Formula & Symmetry & Case & measured & Theory & Remark & Result \\
\hline
Mg4N8Nb3Zr & R-3m, #166 & neutral V_N defect (next to 3 Mg and 3 Nb), 32-site supercell & - & HSE06 hybrid DFT & - & electronic density of states near the Fermi level (within about 0.4 eV) 0.214 states/eV per atom \\
AgGa2Sc8 & C2/m, #12 & - & - & DFT (PBEsol) & - & electronic density of states near the Fermi level (within about 0.4 eV) 1.267 states/eV per atom; arithmetic mean of the Voigt and Reuss shear moduli 17.81 GPa; VRH Young's modulus 49.08 GPa; ν_VRH 0.378; longitudinal sound velocity v_l (polycrystalline) 4.590 km s⁻¹; polycrystalline transverse sound velocity 2.032 km s⁻¹ \\
Ca5Ge3 & I4/mcm, #140 & Si_Ge defect (8-fold site), 1-in-12 replacement & - & HSE06 hybrid DFT & - & electronic density of states near the Fermi level (within about 0.4 eV) 0.397 states/eV per atom \\
AlV5 & C2/m, #12 & Ta_V defect (site 2 of 3), 1-in-20 replacement & - & r2SCAN+SOC & - & electronic density of states near the Fermi level (within about 0.4 eV) 1.014 states/eV per atom \\
Ca3La3Pd4 & C2, #5 & - & - & optB88-vdW & - & electronic density of states near the Fermi level (within about 0.4 eV) 0.741 states/eV per atom \\
Ni4P2Ta & P4_2/mnm, #136 & neutral V_Ni defect, 28-site supercell & - & HSE06 hybrid DFT & - & electronic density of states near the Fermi level (within about 0.4 eV) 0.422 states/eV per atom \\
As2Np & P4/nmm, #129 & - & ordered moment = 1.45 μB (ZrSiS type, for Np) & PBEsol+SOC & - & electronic density of states near the Fermi level (within about 0.4 eV) 1.506 states/eV per atom; largest on-site spin moment 2.459 Bohr magnetons; largest single-atom μ_orb (magnitude) 2.935 Bohr magnetons \\
Ba2AgAu4Sb3 & C222 & Pt substituting for Au (site 3 of 3), 1 in 12 & - & HSE06 hybrid DFT & - & electronic density of states near the Fermi level (within about 0.4 eV) 0.245 states/eV per atom \\
AlO4W & Cmmm, #65 & Cd_W defect, 1-in-4 replacement & - & DFT (PBEsol) & - & electronic density of states near the Fermi level (within about 0.4 eV) 0.007 states/eV per atom \\
MoNbO5 & P4/nmm, #129 & - & - & r2SCAN+D3(BJ)-ATM+SOC & - & electronic density of states near the Fermi level (within about 0.4 eV) 0.320 states/eV per atom \\
GaRhZr & P-62m, #189 & Sc_Zr defect, doped with 5.56% scandium & - & r2SCAN+SOC & doubtful: the cells may differ in a second way, such as a distortion that only some of them made, so their differences needn't come from the stated change & electronic density of states near the Fermi level (within about 0.4 eV) 0.512 states/eV per atom \\
NbS6SnTi & Cm, #8 & Bi_Sn defect, doped with 25% bismuth & - & rVV10 & - & electronic density of states near the Fermi level (within about 0.4 eV) 0.245 states/eV per atom \\
Co3Cr2Fe3Mn3Si5 & R3m, #160 & - & - & DFT (PBEsol) & doubtful & electronic density of states near the Fermi level (within about 0.4 eV) 0.649 states/eV per atom; spin polarization near E_F 62.47 %; largest on-site spin moment 2.362 Bohr magnetons; energy of mixing ΔE_mix (reference states: Mn3Cr5Fe3Si5 and Mn3Fe3Co5Si5, both in space group R3m) -14.28 meV per atom \\
Ag9Cu2Ti16 & Fmm2, #42 & pair arrangement: intermediate & - & DFT (PBEsol) & - & electronic density of states near the Fermi level (within about 0.4 eV) 0.853 states/eV per atom; pair association energy (negative favors association) -0.111 eV \\
Ti2Ir2NiCuGa2 & P-4m2 & - & - & r2SCAN meta-GGA & - & electronic density of states near the Fermi level (within about 0.4 eV) 0.685 states/eV per atom \\
In3RuY & Pm-3m, #221 & Pt_Ru defect, 1-in-6 replacement & - & DFT (PBEsol) & - & electronic density of states near the Fermi level (within about 0.4 eV) 0.438 states/eV per atom \\
BiSe3Te4Y8 & R-3m, #166 & S_Se defect, 1-in-6 replacement & - & DFT (PBEsol) & - & electronic density of states near the Fermi level (within about 0.4 eV) 0.433 states/eV per atom \\
ScPt5Pd2 & I4/mmm & neutral Sc vacancy, 32-atom cell & - & r2SCAN meta-GGA & - & electronic density of states near the Fermi level (within about 0.4 eV) 0.938 states/eV per atom \\
CaCuSn & P4/nmm & Mn substituting for Cu, 1 in 8 & - & r2SCAN+rVV10 & - & electronic density of states near the Fermi level (within about 0.4 eV) 0.440 states/eV per atom; spin polarization near E_F 6.13 %; total spin moment per cell 3.735 Bohr magnetons; largest on-site spin moment 4.053 Bohr magnetons \\
In3S4 & I4_1/amd, #141 & Mg_In defect (6-fold site), 1-in-12 replacement & - & r2SCAN meta-GGA & - & electronic density of states near the Fermi level (within about 0.4 eV) 0.280 states/eV per atom \\
Ca2Pt3RhSi4 & C222, #21 & Sr_Ca defect, 1-in-6 replacement & - & HSEsol & - & electronic density of states near the Fermi level (within about 0.4 eV) 0.282 states/eV per atom \\
BaLaSi2 & P21/m & - & - & DFT-LDA & - & electronic density of states near the Fermi level (within about 0.4 eV) 0.695 states/eV per atom \\
AgF6Sn & P-1, #2 & - & - & HSE06 hybrid DFT & - & electronic density of states near the Fermi level (within about 0.4 eV) 0.318 states/eV per atom \\
S4V3 & P6_3/m, #176 & N_S defect (4-fold site), 1-in-16 replacement & - & DFT (PBEsol) & - & electronic density of states near the Fermi level (within about 0.4 eV) 0.592 states/eV per atom \\